Simulation summary

With HSE, we obtain for the Zn(i) defect in 4H-CSi (neutral defect in the 4H polytype) (remark: from a small supercell, whose images affect the defect strongly) a nearest-neighbor Zn–Si distance of 2.09 Å, a Zn–Si stretching force constant for the nearest Si atom of 16.6 eV/Å², a 2nd shortest Zn-Si interatomic distance around Zn of 2.25 Å and a Zn–Si stretching force constant for the 2nd nearest Si atom of 10.1 eV/Å².